Computed values

Q: What does harmonic transition-state theory on optB88-vdW//rev-vdW-DF2 give for the reaction Ru(PhEt)* + O* → Ru* + cyclo[C(CH2CH3)(O)CHCHCHCHCH]* on Ru(0001) (PhEt: ethylbenzene) (remark: the same calculation in rev-vdW-DF2 missed its lab check on barriers; only an estimate, as no saddle converged)?
A: The log10 of the forward rate constant in s⁻¹ at 200 °C, per site at unit coverages is -11.3, the log10 of the forward rate constant in s⁻¹ at 300 °C, per site at unit coverages is -7.4, the log10 of the forward rate constant in s⁻¹ at 400 °C, per site at unit coverages is -4.6 and the 300 °C reverse rate constant per site at unit coverages, log10(k/s⁻¹) is 3.6.